DFT results

At the r2SCAN level, MnAu (Pm-3m, No. 221) (constrained to the MnZn lattice) shows a net spin moment of 2.09 μB per atom.